DFT results

| compound | case | method | remark | TS energy vs. gas-phase reactant [eV] |
|---|---|---|---|---|
| N$_{2}$H$_{4}$* dissociation to 2 NH$_{2}$* on the Mo(110) surface covered with 12.5 CO per nm² | 1.12 nm² cell | r2SCAN+rVV10//rev-vdW-DF2 | the same calculation in rev-vdW-DF2 missed its lab check on clean surfaces' barriers; any barrier to entering the layer is left out | -0.57 |
| splitting of surface-bound HI into hydrogen and iodine adatoms on the (0001) face of ruthenium already carrying 2.9 CH$_{2}$CHCH$_{2}$ per square nanometer | 1.02 nm² cell | RPBE//rev-vdW-DF2 | any barrier to entering the layer is left out | 0.24 |